* SrPbTi2O6 in Pmm2, +2.4% uniaxial strain along [010]: DFT-PBE (remark: doubtful) electron effective mass 0.89 mₑ
* CaF2 in Fm-3m, +2.25% shear strain between [001] and [110]: DFT-PBEsol electron effective mass 0.55 mₑ
* SnC in P63mc, hexagonal: DFT-PBEsol electron effective mass 0.08 mₑ
* PbSrNF in R3m, rhombohedral: DFT-PBEsol electron effective mass 0.26 mₑ
* rhombohedral Ba2BiTaO6, +2% uniaxial strain along [1-100]: DFT-PBE (remark: doubtful: the cells may differ in a second way, such as a distortion that only some of them made, so their differences needn't come from the stated change) electron effective mass 0.48 mₑ
* GeSi2O6 in C2, -4.5% biaxial strain in the (001) plane, other dimensions held: PBE+D3 electron effective mass 0.51 mₑ
* ScGa2AlN4 in Cm: DFT-PBE electron effective mass 0.25 mₑ
* YGaN2 in P-4m2, tetragonal: DFT-PBEsol electron effective mass 0.22 mₑ
* α-quartz SiO2: PBE+D4 electron effective mass 0.50 mₑ [observed: SiO2 (amorphous): electron mass = 0.5 m_e (film, tunnelling effective mass, thermally grown thin oxide, Fowler-Nordheim tunnelling)]
* hexagonal InGaO3, -4.5% biaxial strain in the (11-20) plane, other dimensions held: DFT (LDA) electron effective mass 0.25 mₑ
* Pb2AlBiO6 in Fm-3m, cubic, at 12 GPa: revPBE electron effective mass 0.24 mₑ
* cubic GaP: rSCAN electron effective mass 0.30 mₑ [observed: electron mass = 0.25 m_e (n-type, cyclotron mass, B along [100], pulsed-field cyclotron resonance)]
* HfSiO4 in Fmmm, orthorhombic: DFT-PBEsol electron effective mass 0.78 mₑ
* B2 CsBr: SCAN electron effective mass 0.32 mₑ
* AlScO3 in P3m1, trigonal: DFT (LDA) electron effective mass 0.46 mₑ
* YScIn2N4 in Cm, monoclinic, +3% shear strain between [001] and [010]: DFT-r2SCAN electron effective mass 0.18 mₑ
* matlockite-type BaFCl in P4/nmm: PBEsol+D3 electron effective mass 0.58 mₑ
* 4H-SiC in P63mc, -2.4% biaxial strain in the (0001) plane: LDA (VWN) electron effective mass 0.35 mₑ [observed: unstrained SiC (4H, P63mc): electron mass = 0.4 m_e (per valley with 3 valleys, used for Richardson constant on (0001))]
* HfZrGe2O8 in I-4, tetragonal: LAK electron effective mass 1.03 mₑ
* SrCaC2O6 in Pmc21, orthorhombic, +1.5% biaxial strain in the (001) plane: DFT-PBE electron effective mass 1.22 mₑ
* Si11GeN16 in P1, triclinic: PBE+D3(BJ) electron effective mass 0.67 mₑ
* Mg2CdZn2O5 in R3m, -1.5% uniaxial strain along [0001]: DFT-r2SCAN electron effective mass 0.27 mₑ
* SnHfO3 in R-3: DFT (LDA) electron effective mass 1.09 mₑ
* TiSiO4 in I-4, tetragonal: PW91 (remark: doubtful) electron effective mass 3.86 mₑ